First-principles data

| Formula | System | Functional | Remark | Binding energy E_b of the hafnium 4f7/2 level with respect to the vacuum level of the surface without adsorbates (calibrated to one measured line) [eV] |
|---|---|---|---|---|
| fluorinated monoclinic HfO2(001), with 7.6 bridging F per nm² | surface Hf atom (bonded to 4 O, 2 F and H; 1.1 Å below the adsorbate-free surface's top heavy atom) beside intact adsorbed SiH4, coverage 0.95 per nm² | HSE06 ΔSCF on r²SCAN+rVV10 geometries | its lab check passed, but had no case like this; one of several forms of this termination; the surface is metastable, as it has a lower form; its calibration, in a metal, may not carry over; less sure for a transition metal in a compound | 22.73 |